DFT results

Crystal	Space group	Case	Theory	Remark	Result
Nb1 Te6 Ti2	No. 12	-	HSE06+D3(BJ)	-	density of states within about 0.4 eV of the Fermi energy 0.418 states/eV per atom
Co1 Cr2 Se4	No. 12	-	HISS	-	highest spin moment of any atom 3.259 μB
O6 Sr1 V2	No. 15	-	GGA-PBEsol	-	softest optical mode frequency at q = 0 (negative if unstable) 27.03 cm⁻¹
Ge1 Mg1 Mn1	-	(100) surface slab, around 8 angstroms thick, outermost magnesium swapped out for gallium	DFT-LDA	-	density of states within about 0.2 eV of the Fermi energy 0.539 states/eV per atom; spin polarization ratio near the Fermi energy 12.36 %; highest spin moment of any atom 3.446 μB
MnPt5P	P4/mmm	neutral Mn vacancy, 28-atom cell	vdW-DF2	-	density of states within about 0.4 eV of the Fermi energy 0.590 states/eV per atom; spin polarization ratio near the Fermi energy 26.18 %; total magnetic moment per cell 12.83 μB; highest spin moment of any atom 3.797 μB
Cr1 Ga2 Ir1(110) slab	No. 225	film thickness 8.5 Å	GGA-PBEsol	-	net magnetic moment μ 0.82 Bohr magnetons per atom
Ge1 Ni3 Pd1 Si3	No. 146	-	SG4	-	density of states within about 0.4 eV of the Fermi energy 0.400 states/eV per atom
Mg3 Mo1 N3(001) slab	No. 63	film thickness 8.9 Å	HSE	doubtful: it includes the strain energy of another functional's geometry	surface energy γ 0.95 J/m2
Cr2PdTe6	-	sheet	HISS	-	computed energy gap between occupied and unoccupied states 0.000 eV; highest spin moment of any atom 3.375 μB
HfAuCu4	F-43m	neutral Cu vacancy, 24-atom cell	HISS	-	density of states within about 0.4 eV of the Fermi energy 0.298 states/eV per atom
As2 Ga1 Ni7	No. 139	-	HSE	-	density of states within about 0.2 eV of the Fermi energy 0.256 states/eV per atom
Hf2ZrCN2	C2/m	O substituting for N, 1 in 10	r2SCAN+rVV10	-	substitutional energy -1.40 eV
Ag2 S3 Si1	No. 14	substitutional Zn on the Ag site (3-fold site), 1 out of 8	HSE	-	computed max. energy gap near EF 2.248 eV; computed energy gap between occupied and unoccupied states 0.000 eV
Cd5 S3 Se2	No. 5	neutral Se antisite on the S site (site 2 of 2), 30-atom cell, chemical potentials of the pure elements	r²SCAN	-	formation energy 0.14 eV
Hf3 Pd5(110) slab	No. 123	film thickness 4.8 Å	mBEEF	-	density of states within about 0.2 eV of the Fermi energy 0.797 states/eV per atom
Pt2 S1 Se2 Te1	No. 4	substitutional P on the Se site (next to 2 Pt and 1 Te), doped with 6.25% phosphorus	r2SCAN+rVV10	-	length of lattice vector a 5.698 Å; lattice constant b 8.518 Å; unit-cell parameter c 5.874 Å; average bond length at the dopant site (3 nearest neighbors) 2.342 Å; change in cell volume per atom -0.868 %
At6 Cs2 Po1(111) slab	No. 225	film thickness 6.9 Å	HSE	-	ionisation energy 6.05 eV
Hg2AlIn7Sb8Te2	Pm	-	r²SCAN	-	ΔEf -0.23 eV atom⁻¹
Pt1 Ta1	No. 51	neutral Pt vacancy (site 1 of 2), supercell of 24 atoms, under tantalum-rich conditions	r2SCAN+SOC	doubtful: it includes the strain energy of another functional's geometry	formation energy 2.16 eV
Co4ZnGa3	P4/mmm	(110) surface, 6.0 Å film	PBEsol+DMFT	-	largest paramagnetic-state d-shell local moment at long times 0.589 μB; largest instantaneous d-shell magnetic moment 1.452 μB; m*/m_band 1.933
Ba1 Na1 O7 Sc1 Si2	No. 11	neutral O vacancy (site 3 of 5), 24-atom cell, chemical potentials of the pure elements	SOGGA11	-	formation energy 5.30 eV
Co8 Mo1 Ta1 Ti2	No. 25	-	PBEsol+DMFT	-	largest paramagnetic-state d-shell local moment at long times 0.342 μB; largest instantaneous d-shell magnetic moment 1.819 μB
Ag2 Al7 Ca1 Sr2	No. 12	substitutional Zn on the Al site (6-fold site), 1 out of 21	r2SCAN+SOC	doubtful: it includes the strain energy of another functional's geometry	substitutional energy 0.19 eV
Ba1 F4 H2 O2 Te1(100) slab	No. 31	film thickness 16.4 Å	GGA-PBEsol	-	ionisation energy 6.98 eV